Computed values

SrCaLa2Ru in P4/mmm by r²SCAN -> mean Bader atomic volume of strontium 37.4 Å3, mean Bader atomic volume of calcium 20.0 Å3, mean Bader atomic volume of lanthanum 40.1 Å3, mean Bader atomic volume of ruthenium 45.4 Å3
LaCu6 in P21/c by r²SCAN -> imaginary part of the interband dielectric function at 3 eV 11, imaginary part of the interband dielectric function at 5 eV 6.8
ScPd6Sn2 in C2/m by r²SCAN -> occupation n_5p per Sn atom 2.8, barycentre of the filled part of the Sn 5p band referenced to the Fermi energy -3.85 eV
ZnMnF4 in Cc by r²SCAN+U -> heat of formation -2.73 eV atom⁻¹
Sc3Ir3Ge2B in P-62m by r²SCAN -> shortest Ir–B bond length 2.36 Å, shortest Sc–B bond length 2.60 Å, shortest Ir–Ge bond length 2.62 Å
MoPd3Pt4 in I4/mmm by r²SCAN -> colour parameter L* 86, CIE 1976 a* coordinate 2, CIELAB b* 1, C* 3
Hf15Zr in P-6m2 by r²SCAN -> electron count per formula unit in the interstitial region 0.05
CaPdGa4 in Pmma by r²SCAN -> DOS(E_F) 0.34 per eV per atom
La4Al2S in C2/m by r²SCAN -> heat of formation -0.88 eV atom⁻¹
Co(VO)2(PO4)2 in P21/c by r²SCAN+U shifted to the HSE06 gap -> RI (long-wavelength limit) 1.91, optical permittivity ε_opt 3.65, real part of the complex refractive index at 589 nm 1.96, optical birefringence (λ → ∞) 0.223, 589 nm birefringence 0.251, Abbe number (ν_d) 26
C16H16N2O3 in P-1 by r²SCAN+rVV10 -> heat of formation -0.19 eV atom⁻¹
HfCoB3 in Cmcm by r²SCAN -> reflectivity at 450 nm 47 %, reflectivity at 550 nm 55 %, reflectivity at 633 nm 54 %, reflectivity at 650 nm 54 %
Ce2SiO4Se in Pbcm by r²SCAN+U -> magnetic moment 0.25 μ_B/atom
Hf2TiPd3 in Cmmm by r²SCAN -> occupation n_5d per Hf atom 2.9, barycentre of the filled part of the Hf 5d band referenced to the Fermi energy -2.84 eV, occupation n_3d per Ti atom 2.8, barycentre of the filled part of the Ti 3d band referenced to the Fermi energy -1.37 eV, occupation n_4d per Pd atom 9.2, barycentre of the filled part of the Pd 4d band referenced to the Fermi energy -3.92 eV
Tl2UGeSe4 in P2/m by HSE06 -> theoretical minimum direct band gap 1.78 eV
Ca3PdSn5 in P-62m by r²SCAN -> Ca 3d contribution to N(E_F) in states per eV per Ca atom 0.22, Pd 4d contribution to N(E_F) in states per eV per Pd atom 0.32, Sn 5s contribution to N(E_F) in states per eV per Sn atom 0.096, Sn 5p contribution to N(E_F) in states per eV per Sn atom 0.33
Ba8PdBi5 in I-4 by r²SCAN+rVV10 -> DOS(E_F) 0.77 per eV per atom
CsCuCl6 in P-1 by r²SCAN + SOC -> hole-band spin splitting 0.00 meV, linear spin-splitting coefficient for holes 0.00 eV Å, spin-splitting energy ΔE (CB) 0.00 meV, spin-splitting coefficient α for conduction electrons 0.00 eV Å
C2H16N2Na4O16P4Zn in P-1 by r²SCAN+rVV10 -> elastic stiffness constant C11 103 GPa, elastic stiffness constant C12 18.7 GPa, elastic stiffness constant C13 36.3 GPa, elastic stiffness constant C22 98.0 GPa, elastic stiffness constant C23 18.1 GPa, elastic stiffness constant C33 92.1 GPa
K2MnPo2 in Ibam by r²SCAN+rVV10 -> occupation n_3p per K atom 6.0, occupied K 3p band centre relative to the VBM -13.96 eV, occupation n_3d per Mn atom 5.4, occupied Mn 3d band centre relative to the VBM -2.72 eV, occupation n_6p per Po atom 5.1, occupied Po 6p band centre relative to the VBM -1.29 eV
GaSnF5 in Immm by r²SCAN shifted to the HSE06 gap -> direct absorption onset at α = 1 μm⁻¹ 5.36 eV, theoretical onset–gap separation (E_onset − E_gap) 1.04 eV, direct absorption onset at α = 10 μm⁻¹ 5.42 eV, direct optical absorption coefficient α at λ = 589 nm 0.00 per μm, ideal solar cell efficiency for a 0.5 μm thick absorber with direct absorption only 0.0 %
LaY3Se4 in P63/mmc by r²SCAN+rVV10 -> mean Bader atomic volume of lanthanum 25.5 Å3, mean Bader atomic volume of yttrium 16.0 Å3, mean Bader atomic volume of selenium 31.1 Å3
TlScGeCl6 in P312 by r²SCAN+rVV10 -> electron effective mass m_n* (density of states) 16 m₀, effective density of states in the conduction band at 300 K 1.6e+21 cm^-3, energy offset of the second conduction band from the first 0.00 eV, effective hole mass 2.7 m₀, m*_DOS,h 2.4 m₀, 300 K effective density of valence-band states N_V 9.6e+19 cm^-3
Ba2Co4Si5 in Cmcm by r²SCAN -> occupation n_5p per Ba atom 5.9, occupied Ba 5p band centre relative to the VBM -13.13 eV, occupation n_3d per Co atom 8.0, occupied Co 3d band centre relative to the VBM -1.95 eV, occupation n_3p per Si atom 3.1, occupied Si 3p band centre relative to the VBM -3.27 eV